{"compound": "breaking of the Si-O bond by H2O attack on Si(OSiH3)(CH3)2-OSiH3 (a molecular model of low-k organosilicate) in aqueous media", "system": "extra explicit H2O: 3, medium: pure water, mechanism: associative", "method": "LC-ωPBE-D3(BJ)/SMD//B3LYP-D4", "remark": "this method missed its lab check", "Gibbs energy of the reactant complex relative to the separated reactants (25 °C) [kJ/mol]": 23.9, "Gibbs energy of the first transition state relative to the separated reactants (Si-O forms, 25 °C) [kJ/mol]": 127.5, "Gibbs energy of the first intermediate relative to the separated reactants (adduct, 25 °C) [kJ/mol]": 116.4, "Gibbs energy of the second intermediate relative to the separated reactants (adduct, 25 °C) [kJ/mol]": 131.1, "Gibbs energy of the product complex relative to the separated reactants (25 °C) [kJ/mol]": 33.7}
{"compound": "the aqueous oxidation of the Si-Ge bond of SiH2(OH)-GeH3 (a cluster model of SiGe) by peracetic acid", "system": "3 further explicit waters, etchant at 1 mol/L, multistep oxidation", "method": "ωB97M-V/C-PCM//B3LYP-D4", "remark": "this method missed its lab check", "Gibbs energy of the reactant complex relative to the separated reactants (25 °C) [kJ/mol]": 27.3, "Gibbs energy of the first transition state relative to the separated reactants (Si-O forms and 2 H transfers, 25 °C) [kJ/mol]": 81.9, "Gibbs energy of the first intermediate relative to the separated reactants (adduct, 25 °C) [kJ/mol]": 77.2, "Gibbs energy of the second intermediate relative to the separated reactants (adduct, 25 °C) [kJ/mol]": 31.0, "Gibbs energy of the third transition state relative to the separated reactants (Si-O forms, Ge-O forms, Si-Ge breaks and O-O breaks, 25 °C) [kJ/mol]": 85.6, "Gibbs energy of the product complex relative to the separated reactants (25 °C) [kJ/mol]": -440.7}